DFT results

compound  symmetry  system  method  remark  result
hexagonal indium nitride  -  As(N) center  DD-RSH-CAM  a charge may not be stable; this method missed its lab check  maximum stable charge state 2 e
wurtzite GaN  P63mc  Ce on Ga's site  DD-RSH-CAM  not checked against measurements  maximum stable charge state 1 e; lower end of the stable charge-state range 0.00 e